DFT results

PBEsol run on NiCu4 in R-3m, +2.4% uniaxial strain along [0001] (remark: doubtful) finished: average Poisson strain = -0.521 %
PBEsol run on Si₄C₃Ge in P6₃mc, uniaxial strain ε = -1.5% along [0001] finished: average Poisson strain = 0.195 %
PBE run on LuAl₃O₆ in R3, uniaxial strain ε = -0.8% along [1-100] finished: average Poisson strain = 0.243 %
PBE run on InAl₂Sb₃ in P3m1, uniaxial strain ε = +1.5% along [1-100] finished: average Poisson strain = -0.365 %
PBEsol run on Pb2ZrSnO6 in P4mm, -3.6% uniaxial strain along [001] finished: average Poisson strain = 0.955 %
PBEsol run on InAlP2 in P3m1, +3% uniaxial strain along [1-100] finished: average Poisson strain = -0.792 %
PBE run on ordered Ta₀.₈Nb₀.₂C in R-3m, uniaxial strain ε = -2% along [0001] finished: average Poisson strain = 0.555 %
PBE+D3(BJ) run on Bi4Te2Se in R-3m, +0.8% uniaxial strain along [1-100] finished: average Poisson strain = -0.284 %
PBEsol run on CaCdPb in P-62m, -1% uniaxial strain along [1-100] finished: average Poisson strain = 0.294 %
PBE+D3(BJ) run on NbW₃S₇Se in P3m1, uniaxial strain ε = -1% along [1-100] finished: average Poisson strain = 0.166 %
PBEsol run on Sc₂AlN₃ in P-3m1, uniaxial strain ε = +0.8% along [0001] finished: average Poisson strain = -0.132 %
PBEsol run on quartz (silica) in P3₁21, uniaxial strain ε = -2% along [0001] finished: average Poisson strain = 0.286 %